Computed values

| compound | system | theory | remark | energy of the transition state relative to the neutral dangling bond alone, H2 in the gas and a hole at the valence edge of Si0.5Ge0.5 [eV] | energy of the final state relative to the neutral dangling bond alone, H2 in the gas and a hole at the valence edge of Si0.5Ge0.5 [eV] |
|---|---|---|---|---|---|
| Si dangling bond backed by two Si and one Ge near the SiO2/Si0.5Ge0.5(001) interface, with the Si0.5Ge0.5 strained to Si | 0.8 Å into the Si0.5Ge0.5 from interface 2, total charge +1, reaction: Si-H + H on an anion → bare Si + H2 | hybrid DFT (HSE06) | one path at one site in one model; the H2 is bound to the site; this method missed its lab check | 0.83 | 0.56 |